Calculated properties

| Crystal | System | Method | Remark | Result |
|---|---|---|---|---|
| cleavage of the Si–N bond of the silicon nitride cluster model Si(NHSiH3)2F-NHSiH3 by NH3 in aqueous solution | 3 additional explicit water molecules, 1 M etchant, associative mechanism | PBE0-D3(BJ)/SMD//B3LYP-D4 | this method missed its lab check; the change with temperature is unreliable; ωB97M-V's Si-N barriers are far below those from measured etch rates | log10 of the Eyring rate per bond in s⁻¹ (80 °C, 1 mol/L of etchant) -1.2 |
| the aqueous oxidation of the Si-C bond of SiF3-CH3 (a cluster model of a low-k organosilicate) by HO2⁻ | 3 further explicit waters, etchant at 1 mol/L, multistep oxidation | r²SCAN-D4/SMD//B3LYP-D4 | this method missed its lab check; the change with temperature is unreliable; B3LYP-D4 and ωB97M-V disagree, so the saddle may be misplaced | log10 of the Eyring rate per bond in s⁻¹ (80 °C, 1 mol/L of etchant) 3.7 |
| cleavage of the Si–N bond of the silicon nitride cluster model Si(NH2)2F-NHSiH3 by H2SO4 in aqueous solution | microsolvated by 3 additional H2O, c(preassociated etchant) = 1 mol/L, associative path | r²SCAN-D4/SMD//B3LYP-D4 | this method missed its lab check; the change with temperature is unreliable; probably overstates the barrier, as another protonated group would leave first; ωB97M-V's Si-N barriers are far below those from measured etch rates | log10 of the Eyring rate per bond in s⁻¹ (80 °C, 1 mol/L of preassociated etchant) 8.0; log10 of the Eyring rate per bond in s⁻¹ (160 °C, 1 mol/L of preassociated etchant) 9.0 |
| aqueous cleavage of the Si-O bond of Si(OH)2-O in the ring Si(OH)2O(SiH2O)2 (a cluster model of strained SiO2) by water (helped by H3PO4) | 3 additional explicit water molecules, 1 M etchant, associative mechanism | r²SCAN-D4/SMD//B3LYP-D4 | this method missed its lab check; the change with temperature is unreliable | log10 of the Eyring rate per bond in s⁻¹ (80 °C, 1 mol/L of etchant) 1.2; log10 of the Eyring rate per bond in s⁻¹ (160 °C, 1 mol/L of etchant) 1.4 |
| H3O⁺-assisted hydrolysis of Si(CH3)(OH)2–OSiH3 (a cluster mimicking low-k organosilica) at the Si–O bond in water | 3 additional explicit water molecules, 1 M etchant, associative mechanism | PBE0-D3(BJ)/SMD//B3LYP-D4 | this method missed its lab check; the change with temperature is unreliable; probably too high, as the hydronium must stay beside the bond | log10 of the Eyring rate per bond in s⁻¹ (80 °C, 1 mol/L of etchant) -1.7; log10 of the Eyring rate per bond in s⁻¹ (160 °C, 1 mol/L of etchant) -0.8 |
| aqueous cleavage of the Ge-Ge bond of Ge(OGeH3)3-GeH3 (a cluster model of germanium under its native oxide) by OH⁻ | 3 additional explicit water molecules, 1 M etchant, associative mechanism | r²SCAN-D4/SMD//B3LYP-D4 | this method missed its lab check; the change with temperature is unreliable; ωB97M-V's barriers for Ge and SiGe are far above those from measured etch rates | log10 of the Eyring rate per bond in s⁻¹ (80 °C, 1 mol/L of etchant) 0.6 |
| reaction of HF with SiH2(OH)–GeH3 (model compound for SiGe) that cleaves the Si–Ge linkage in aqueous solution | 3 additional explicit water molecules, 1 M etchant, associative mechanism | LC-ωPBE-D3(BJ)/SMD//B3LYP-D4 | this method missed its lab check; the change with temperature is unreliable; ωB97M-V's barriers for Ge and SiGe are far above those from measured etch rates | log10 of the Eyring rate per bond in s⁻¹ (80 °C, 1 mol/L of etchant) -0.5 |
| the aqueous cleavage of the Si-O bond of Si(OH)3-OTi(OH)3 (a cluster model of a silicate of Ti) by OH⁻ | 3 further explicit waters, etchant at 1 mol/L, associative path | r²SCAN-D4/SMD//B3LYP-D4 | this method missed its lab check; the change with temperature is unreliable; the metal has fewer neighbors than in many solids, so may react far more easily than its film; the metal may hold too few waters; forms with a further bridge, which can be much lower, were left out | log10 of the Eyring rate per bond in s⁻¹ (80 °C, 1 mol/L of etchant) 1.9 |